According to SevenNet-0 (machine-learned potential), rhombohedral Sb in R-3m (+2% biaxial strain in the (0001) plane, other dimensions held) has a strain energy per atom of 6.392 meV/atom and a mean in-plane stress σ∥ (positive = tensile) of 1.491 GPa.